Calculated properties

At the r2SCAN meta-GGA level, a 2D sheet of MnTeMoO6 in P21212 (2 layers) (remark: not the ground state) shows a net magnetic moment μ of 0.56 μB/atom.